Simulation summary

At the rev-vdW-DF2 level, the band of the twist of SiH2 bonded to two O (one mode per cell) at the reacting site after the step O-SiH2I* + H2O → O-SiH2(OH)* + HI (earlier: SiH2I2 binds at O-H and loses I as HI) on (101) surface of α-cristobalite SiO₂ with 4.9 Q³ silanols/nm² (1.6 nm² cell) (remark: such values missed their lab check in r2SCAN+rVV10; the product may have lower forms) shows a harmonic frequency ω of 746 cm-1. At the ωB97X-D3(BJ) level, gaseous NbFCl⁻ (triplet, anion of: chlorofluoroniobium) (remark: a ground state's spin is unsure) shows an ω_harm (mode 1 of 4, numbered by increasing wavenumber) of 50 cm-1, an ω_harm (mode 2 of 4, numbered by increasing wavenumber) of 53 cm-1, an ω_harm (mode 3 of 4, numbered by increasing wavenumber) of 338 cm-1 and an ω_harm (mode 4 of 4, numbered by increasing wavenumber) of 584 cm-1.